With LDA, we obtain for trigonal Nb1 Ta2 W3 (space group P3̄m1) (remark: doubtful: it includes the strain energy of another functional's geometry) an E_form of -0.06 eV/atom.
With MS-B86bl, we obtain for rhombohedral La6 Mo1 O12 (space group R3̄) an E_form of -3.12 eV/atom.